DFT results

Crystal  Space group  Method  Remark  E_mix (ref. BSeS and BTeS, both P-1) [meV per atom]
B4TeSe3S4  P1  r2SCAN+D3(BJ)  doubtful: the cell and its end members may not have kept one structure  2.257
B2TeSeS2  P-1  r2SCAN+D3(BJ)  doubtful: the cell and its end members may not have kept one structure  -0.099
B4Te3SeS4  P1  LDA  doubtful: the cell and its end members may not have kept one structure  3.653